dissociative electron ionisation of an isolated CHCl2I molecule into CHClI⁺, atomic chlorine and 2 outgoing electrons
functional: PBE0-D3(BJ)//ωB97X-D3(BJ)
thermochemical threshold energy at 0 K: 11.11 eV

gas-phase dissociation Si(OH)(OEt)3 → Si(OH)(OEt)2 + OEt
functional: B2GP-PLYP-D3(BJ)//ωB97X-D3(BJ)
remark: not checked against measurements; a structure keeps a stray imaginary mode
bond dissociation energy at 0 K: 5.31 eV